First-principles data

We ran HSE06-D3(BJ)//r2SCAN+rVV10 on the etch step (*Si)(*SiH)Si(OH)2 + OH(g) → (*SiH)Si(OH)3 + *Si• (OH• breaking the Si-Si back bond; once the site has reacted with 1 H2O) on Si(110) with every top Si atom bearing a single H (1.25 nm^2 surface supercell) (remark: not checked against measurements) and found that its reaction energy referenced to the separated reactants is -3.37 eV.

We ran ωB97X-D3(BJ) on the entrance-channel complex of the gas-phase MoF5 + SiH2I2 → MoF4I + SiH2FI exchange reaction (doublet state) and found that its scissile Mo–F bond distance is 1.90 Å, its Mayer bond order of the reaction's scissile Mo–F bond is 0.79, its scissile Si–I bond distance is 2.46 Å, its Mayer bond order of the reaction's scissile Si–I bond is 0.97, its Mo-I bond distance (bond that forms during the reaction) is 2.91 Å and its Mayer bond order (MBO) of the Mo–I bond created during the reaction is 0.54.

When an O atom (bonded to 1 Ga and 2 Zn; 2.94 Å from the defect) at an O vacancy holding two H (charge +2; as one H on metal and a hydroxyl; the missing O was bonded to 1 Ga and 3 Zn; nearest metals Ga at 1.7 Å, Zn at 2.3 Å, Zn at 2.8 Å, Zn at 3.0 Å and Zn at 3.4 Å) in amorphous gallium-zinc oxide (1:2 Ga:Zn) is calculated with DFT (r2SCAN) (remark: such values missed their lab check; a learned potential made the glass), the C_Q(¹⁷O) is 4.58 MHz and the η (EFG) is 0.20.

When the ligand transfer F* + GaCl3 → Cl* + GaFCl2, which hands Cl to a top La atom (originally bonded to 9 F) on LaF3 surface with (0001) orientation (1.33 nm^2 surface supercell) is calculated with transition-state theory on RPBE//r2SCAN+rVV10 (remark: r2SCAN+rVV10 missed its lab check on barriers; a higher saddle may lie on the way; a lower path may exist), the log10 of the rate per vacant site in s⁻¹ for barrier crossing from the gas phase, 1 Torr and 350 °C is -6.3, the log10 of the surface reaction rate constant in s⁻¹ at 150 °C, from the adsorbed state is -2.5, the log10 of the surface reaction rate constant in s⁻¹ at 250 °C, from the adsorbed state is 0.3 and the log10 of the surface reaction rate constant in s⁻¹ at 350 °C, from the adsorbed state is 2.2.

When the aqueous reaction [WO3(OH)]⁻ + C3H6O3 → [WO2(C3H4O3)(OH)(H2O)]⁻ (ligand, in any protonation state: L-lactate) is calculated with PBE0-D3(BJ)/SMD//B3LYP-D4 with no outer waters (remark: not checked against measurements, and ωB97M-V/SMD's mean absolute error on binding constants is 9.3 log units), the log K at 25 °C is 4.5.

When a van der Waals heterostructure of monolayer SnSe2 on polar monolayer In2Te3 (α-In2Se3 structure) (SnSe2 (2×2) rotated 30° on the six-coordinate face of the polar monolayer (√3×√3), the latter strained to match and polarized away from the interface) is calculated with r2SCAN+rVV10 (remark: not checked against measurements), the valence band offset (VBO) of SnSe2 measured upward from the polar layer's valence band edge is -0.382 eV, the SnSe2 VB edge position relative to E_vac below the polar layer is -5.344 eV, the E_CBM(SnSe2) − E_CBM(polar layer) is -0.229 eV and the energy of the SnSe2 conduction band bottom minus the vacuum energy under the polar layer is -4.260 eV.

When the reaction CoH(PF3)4* → CoH(PF3)3* + PF3* on Co/Si-terminated CoSi(100) precovered with 5.1 CH3 per nm² (1.56 nm² cell) is calculated with RPBE//rev-vdW-DF2 (remark: it may split as it lands; only an estimate, as no saddle converged; the reactant is unbound in this method, so this means little), the barrier height from the adsorbed reactant to the transition state is 3.23 eV.

We ran DD-PBE0 on HSE06 geometries on a W–C defect pair (W_Hf–C_O) in monoclinic hafnium dioxide (charge -1, spin 1/2, on the O site with 4 Hf at a mean 2.20 Å, about C1 symmetry, nucleus: O with 3 Hf at 2.06 to 2.10 Å and 1 W at 2.71 Å, 2.71 Å from the atom with the most spin) and found that its isotropic ¹⁷O hyperfine constant A_iso is -19.5 MHz, its uniaxial hyperfine constant b of the oxygen-17 nucleus (A∥ = a + 2b) is -3.80 MHz, its electric quadrupole interaction constant eQV_zz/h of O-17 is 1.60 MHz and its local spin population from Voronoi analysis is 0.030 electrons.

When Ge on Mo's site in Mo2N (space group I41/amd) is calculated with DFT (r2SCAN), the Bader charge on Ge is 0.13 e, the μ(Ge) is 0 μB, the relaxation volume is 2.1 Å^3, the d_min(Ge-N) is 2.34 Å and the d_min(Ge-Mo) is 2.50 Å.

We ran r2SCAN+rVV10 with HSE06 band edges on a Hf-for-Zn substitution in ZnMgSe2 (space group P-4m2) (ordered alloy) (remark: such peaks were too low in GaN) and found that its PL peak position for radiative hole capture by the +1 charge state is 1.68 eV.

We ran rev-vdW-DF2 on an adlayer of dmap on Al-terminated Ni2Al3(10-11) (1.21 nm² cell, dmap: 1-dimethylamino-2-propoxide) (remark: not checked against measurements) and found that its average formation energy per adsorbate at a coverage of 0.8 nm⁻², relative to gas-phase CH4, H2O, NH3 and H2 is 1.90 eV, its average formation energy per adsorbate at a coverage of 1.7 nm⁻², relative to gas-phase CH4, H2O, NH3 and H2 is 1.98 eV, its average formation energy per adsorbate at a coverage of 2.5 nm⁻², relative to gas-phase CH4, H2O, NH3 and H2 is 2.27 eV, its average formation energy per adsorbate at a coverage of 4.1 nm⁻², relative to gas-phase CH4, H2O, NH3 and H2 is 2.91 eV and its average formation energy per adsorbate at a coverage of 5.0 nm⁻², relative to gas-phase CH4, H2O, NH3 and H2 is 3.29 eV.

We ran DFT (r2SCAN) on an O atom (bonded to 2 Ga and 1 Zn; 3.93 Å from the defect) at an O vacancy holding one H (charge -1; as H on metal; the missing O was bonded to 2 Ga and 1 Zn; nearest metals Ga at 1.6 Å, Zn at 1.7 Å, Ga at 1.9 Å, Ga at 2.9 Å and Zn at 3.4 Å) in amorphous oxide with a metal composition of In:Ga:Zn = 1:3:2 (remark: such values missed their lab check; a learned potential made the glass; it may ionize in a larger cell; metals trap two of the electrons, and in HSE06 such forms are almost never as stable as charge +1; the sign means little, as η is near 1) and found that its C_Q(¹⁷O) is -4.55 MHz and its η (EFG) is 0.96.

When the ZrN(100)-supported Sb_3 cluster (bare support) (energetically best mounded or standing shape) is calculated with r2SCAN+rVV10 (remark: the program warned about an electronic state), the closest Sb···Sb contact within the cluster is 2.75 Å, the minimum distance to surface N atoms is 3.03 Å, the cluster charge by Bader (QTAIM) partitioning is -1.18 e, the net Hirshfeld spin moment of the cluster is 0.8 μB and the adhesion energy of the cluster to the support, without cluster relaxation energy (positive = attractive) is 3.47 eV.

When the band of the Si-O stretch of OH bonded to Si (mixed with the bend of OH bonded to Si; motion of the slab's own bonds; the lower in wavenumber of 2 such; one mode per cell) at the reacting site after the step O-SiMe3* + AlMe3 → O-AlMe2* + SiMe4 (earlier: SiMe3(NMe2) binds at O-H and loses NMe2 as HNMe2) on α-cristobalite SiO2(101) with 4.9 single silanols per nm² (1.6 nm² cell) is calculated with rev-vdW-DF2 (remark: not checked against measurements; the product may have lower forms), the infrared band strength per cell for out-of-plane polarisation is 0.8 km/mol.

When a near-interface N-Ga3 dangling bond for Al2SiO5 on GaN(0001) (1.0 Å into the GaN from interface 2, the N face, (000-1), of GaN against Al2SiO5, total charge 0, reaction: N-H + H′2 → N-H′ + HH′) is calculated with r2SCAN + harmonic transition-state theory (remark: one path at one site in one model; only H's modes are counted; no tunnelling; not checked against measurements), the kH/kD for the forward reaction at 125 °C is 3.2, the kH/kD for the forward reaction at 400 °C is 2.6, the hydrogen-to-deuterium isotope effect on the backward reaction rate at 125 °C is 3.2 and the hydrogen-to-deuterium isotope effect on the backward reaction rate at 400 °C is 2.6.

We ran LAK on r2SCAN geometries on indium-doped cubic ZnS (space group F-43m), 6.25% Zn-site substitution, 1.6×10²¹ cm⁻³ (without spin-orbit coupling, periodic arrangement of neutral dopant atoms, undoped bulk r2SCAN cell dimensions) (remark: not checked against measurements) and found that its magnetic moment per impurity atom is 1 μB, its local magnetization on In is 0.30 μB and its moment carried by the atoms neighbouring indium is 0.40 μB.